First-principles data

With r2SCAN, we obtain for K on Zn's site in zinc-blende ZnSe a minimum K–Se interatomic distance in charge state +1 of 3.09 Å, an off-centre displacement of the K atom at charge +1 of 1.21 Å, a minimum K–Se interatomic distance in charge state 0 of 2.82 Å and an off-centre displacement of the K atom at charge 0 of 1.05 Å.